First-principles data

- bixbyite In₂O₃, magnesium substitutional on indium complexed with a zinc substitutional on indium (MgIn–ZnIn), charge 0, on the In site with 6 O at 2.13 to 2.23 Å, atom: Mg with 6 O at 2.04 to 2.12 Å, part of the defect: PBEsol ΔSCF on r2SCAN geometries (remark: such values missed their lab check, which had only other elements; the frozen core may make Mg's shifts 10 to 20% too large) Mg 2p XPS chemical shift vs. Mg on the In site (q = -1) 0.34 eV
- monoclinic HfO₂ (P2₁/c), magnesium substitutional on hafnium complexed with a magnesium substitutional on hafnium (MgHf–MgHf), charge -2, atom: Mg with 7 O at 2.02 to 2.33 Å, part of the defect: HSE06 ΔSCF on r2SCAN geometries (remark: such values missed their lab check, which had only other elements; the frozen core may make Mg's shifts 10 to 20% too large) Mg 2p XPS chemical shift vs. Mg on the Hf site (q = -2) 0.30 eV
- α-Al2O3 (R-3c), Mg on Al's site next to interstitial Cu, charge 0, atom: Mg with 6 O at 1.94 to 2.09 Å, 1 Cu at 2.15 Å and 1 Al at 2.48 Å, part of the defect: r2SCAN ΔSCF (remark: such values missed their lab check, which had only other elements; the frozen core may make Mg's shifts 10 to 20% too large) Mg 2p XPS chemical shift vs. Mg on the Al site (q = -1) 0.47 eV, initial-state contribution to the Mg 2p core-level shift relative to substitutional Mg on the Al site in charge state -1 0.74 eV, final-state screening term in ΔE_B(Mg 2p) relative to Mg_Al(q = -1) -0.27 eV
- GaN, magnesium substitutional on gallium complexed with a fluorine interstitial (Mg_{Ga}–Fᵢ), charge 0, atom: Mg with 1 F at 1.86 Å, 4 N at 1.98 to 2.38 Å and 2 Ga at 2.71 Å, part of the defect: HSE06 ΔSCF on r2SCAN geometries (remark: such values missed their lab check, which had only other elements; the frozen core may make Mg's shifts 10 to 20% too large) Mg 2p XPS chemical shift vs. Mg on the Ga site (q = -1) 0.84 eV